First-principles data

Pt3Cu2Al3 [P4mm] / HSEsol / density of states within about 0.4 eV of the Fermi energy 0.282 states/eV per atom
Pt2Se3Te [Pm], bismuth on the tellurium site, 1 in 4 / r2SCAN+D3(BJ) / length of lattice vector a 5.169 angstrom / lattice constant b 3.827 angstrom / c lattice constant 6.624 angstrom / avg. dopant–NN distance (3 neighbors) 2.739 angstrom / atomic volume change ΔΩ/Ω0 0.223 %
HfNb2Cr2N5 [R3m], molybdenum on the chromium site (site 1 of 2), 1 in 8 / OFR2 (remark: doubtful: it includes the strain energy of another functional's geometry) / substitutional energy -0.1 eV
Gd2SiO5 (gadolinium oxyorthosilicate) [P21/c], aluminum on the silicon site, 1 in 4 / PBEsol / length of lattice vector a 9.167 angstrom / lattice constant b 6.964 angstrom / c lattice constant 6.736 angstrom / avg. dopant–NN distance (4 neighbors) 1.756 angstrom / atomic volume change ΔΩ/Ω0 0.943 %
PtPd8As2 [P-1] / r2SCAN / density of states within about 0.4 eV of the Fermi energy 0.640 states/eV per atom
Sr2RhAuN [P4/mmm], carbon on the nitrogen site, 1 in 6 / r2SCAN / length of lattice vector a 5.388 angstrom / c lattice constant 3.800 angstrom / avg. dopant–NN distance (2 neighbors) 1.869 angstrom / atomic volume change ΔΩ/Ω0 0.809 %
orthorhombic perovskite zinc metagermanate(001) slab, 5.0 Å film / HSEsol / computed bandgap energy 3.2 eV
Ta2WMn(001) slab [Pmma], 8.8 Å film / r2SCAN / workfunction 4.9 eV
Cs5Nb2S4Cl9 [Immm], iodine on the chlorine site (site 2 of 3), 1 in 18 / HSE06 / length of lattice vector a 7.459 angstrom / lattice constant b 10.61 angstrom / c lattice constant 16.62 angstrom / d_avg (doped site to nearest atom) 3.028 angstrom / atomic volume change ΔΩ/Ω0 1.856 %
Sc5RuAl4 [P4/mmm] / r2SCAN / formation energy from the elements -0.6 eV/atom
Ge5Se6 [C2/m] / r2SCAN / density of states within about 0.4 eV of the Fermi energy 0.378 states/eV per atom
La3Y2Sn3 [P63/mcm], neutral yttrium vacancy, 32-atom cell, from the pure elements / r2SCAN / formation enthalpy 1.8 eV
Pt4PdNi5 [P4/mmm] / HSE06 (remark: doubtful: it includes the strain energy of another functional's geometry) / formation energy from the elements -0.3 eV/atom
NaAgCd2In2S6 [Pm] / PET-MAD-S 1.6 (machine-learned potential) / VRH shear modulus G 10.41 GPa / Hill Young's modulus EH 29.17 GPa / Hill-averaged Poisson ratio 0.401 / longitudinal acoustic velocity (polycrystalline average) 3.874 km/s / transverse acoustic velocity vT in polycrystalline form 1.573 km/s / Debye temperature (elastic) 179.9 K
Zr2Ti2CuAg [P4mm] / HSE06 / density of states within about 0.4 eV of the Fermi energy 0.556 states/eV per atom / VRH shear modulus G 46.91 GPa / Hill Young's modulus EH 123.9 GPa / energy relative to the composition-weighted average of ZrTiAg and ZrTiCu in their P4/nmm forms 6.396 meV per atom / Hill-averaged Poisson ratio 0.320 / longitudinal acoustic velocity (polycrystalline average) 5.112 km/s
V4Ni2P3 [Amm2], (010) surface, 20.9 Å film / HSE06 (remark: doubtful: it includes the strain energy of another functional's geometry) / surface energy 2.2 J/m2
Mo2SSe2Te [C2/m], 2D sheet, 1 layer / HSE06+D3 / computed direct band gap 2.017 eV
BaSiF6 (barium hexafluorosilicate) [R-3m], (11-20) surface plane, 3.6 Å film / r2SCAN / surface energy 0.4 J/m2
ScCu2AlGa2 [Cccm] / LDA (VWN) (remark: doubtful: it includes the strain energy of another functional's geometry) / energy relative to the composition-weighted average of ScCu2Al3 and ScCu2Ga3 in their P6/mmm forms -15.56 meV per atom
CsPdBr3 [C2/m] / PBEsol (remark: without LO-TO splitting) / highest optical phonon frequency at Γ 267 cm-1
Pb3Se2Te(11-20) slab [P-3m1], 6.6 Å film / PBEsol / workfunction 4.4 eV
Ti2NiAl [I4/mmm], neutral aluminum vacancy, 32-atom cell / PBEsol (remark: doubtful: it relaxed to a cell whose proportions differ from the given one's by over 8%) / density of states within about 0.4 eV of the Fermi energy 1.079 states/eV per atom
Ti2TaGe(110) slab [P4/mmm], 4.7 Å film / PBEsol / surface energy 2.0 J/m2
Ca3Sb2S4Te2 [R-3m], phosphorus on the sulfur site (next to 3 Ca and 3 Sb), 1 in 16 / rVV10 / computed largest energy gap near the Fermi level 0.944 eV / computed gap between the highest occupied and lowest unoccupied levels 0.000 eV
Ti4Ta3VN4 [I4mm] / SevenNet-0 (machine-learned potential) / V/N 13 A^3/atom
MgCdZn2O4 [Cmmm], neutral cadmium vacancy, 32-atom cell / HSE06 / computed largest energy gap near the Fermi level 2.164 eV / computed gap between the highest occupied and lowest unoccupied levels 0.000 eV / total spin magnetic moment of the cell 2 μ_B / maximum spin magnetic moment on a single atom 0.196 μ_B
Pb3CdSeTe3 [Amm2] / PBEsol / VRH shear modulus G 19.58 GPa / Hill Young's modulus EH 50.88 GPa / Hill-averaged Poisson ratio 0.299 / longitudinal acoustic velocity (polycrystalline average) 2.907 km/s / transverse acoustic velocity vT in polycrystalline form 1.556 km/s / Debye temperature (elastic) 165.2 K
Ba2Si (dibarium silicide) [Pnma], (001) surface plane, 10.0 Å film / r2SCAN / surface energy 0.4 J/m2
Sc3Rh2In4 [P-6], gallium on the indium site (12-fold site), 1 in 12 / optB88-vdW / density of states within about 0.4 eV of the Fermi energy 0.561 states/eV per atom
Cs2CuAuCl6 [I4/mmm], oxygen on the chlorine site (next to 1 Au), 1 in 18 / r2SCAN / total spin magnetic moment of the cell 1 μ_B / maximum spin magnetic moment on a single atom 0.514 μ_B
Pt5AgZn6(010) slab [Cmmm], 6.0 Å film / PBEsol / density of states within about 0.2 eV of the Fermi energy 0.317 states/eV per atom
CoNi3Ge2Si2 [Amm2], iridium on the cobalt site, 1 in 4 / r2SCAN / density of states within about 0.4 eV of the Fermi energy 0.221 states/eV per atom